Zn₃AuSr (I4mm, #107), neutral Au-site vacancy, 25 atoms per supercell by GGA-PBEsol → density of states within about 0.4 eV of the Fermi energy 0.492 states/eV per atom
In₂Ti₆N (P4/mmm, #123) by HSE → density of states within about 0.4 eV of the Fermi energy 0.772 states/eV per atom, GH 56.42 GPa, aggregate Young's modulus Y (VRH) 149.4 GPa, C11 205.0 GPa, C12 130.5 GPa, C13 109.8 GPa
FeNb₃Zr₂ (R3̄m, #166), substitutional Mn impurity at the Nb site, 1 out of 12 by HSE12s (remark: doubtful: it relaxed to a cell whose proportions differ from the given one's by over 8%) → density of states within about 0.4 eV of the Fermi energy 0.815 states/eV per atom, spin polarisation in the vicinity of the Fermi level 9.14 %, total magnetic moment per cell 6.446 Bohr magnetons, maximum local spin moment 4.220 Bohr magnetons
Ta₂Zr₂Mg₅ (Immm, #71) by optB88-vdW → density of states within about 0.4 eV of the Fermi energy 0.700 states/eV per atom